Simulation summary

| Crystal | System | Method | Remark | Permeation barrier (highest point on the lowest-barrier path through the glass, relative to the free gas) [eV] | Migration energy Em (deepest site to the peak of the lowest-barrier path across the glass) [eV] |
|---|---|---|---|---|---|
| a-GeSe2 | one H2O molecule, at the migration bottleneck of one glass model, centred 2.05 Å from the nearest atom before gas insertion, tightest contact 2.26 Å from guest H to host Se | r2SCAN on r2SCAN+rVV10 geometries | not checked against measurements; a learned potential made the glass; a lower path may be missing | 0.42 | 0.80 |